Calculated properties

BaZr(AsO4)2 in C2/m by r2SCAN+rVV10 -> K0 53 GPa
Ni5O4(AsO4)2 in C2/m by DFT (r2SCAN) -> K0 119 GPa